r²SCAN run on Fe2Ta2Te5Se in Pm (remark: doubtful: it includes the strain energy of another functional's geometry) finished: ΔH_mix relative to FeTaTe3 (P21/m) and FeTaSe3 (P21/m) = 6.938 meV/atom